Computed values

cubic MoCo₂ [No. 227] by DFT (LDA) (remark: doubtful) -> volume 11.3 Å³ per atom